Simulation summary

Compound & Space group & Functional & Formation energy [eV per atom] \\
\hline
BeTiN$_{2}$ & P$\bar{3}$m1, no. 164 & r2SCAN+rVV10 & -1.4 \\
Pd$_{5}$InP & P4/mmm, no. 123 & r²SCAN & -0.6 \\
TlSbF8 & P-1 & r2SCAN+rVV10 & -2.3 \\
NaTh$_{4}$Co$_{4}$ & Pmmn, no. 59 & r2SCAN+rVV10 & -0.1 \\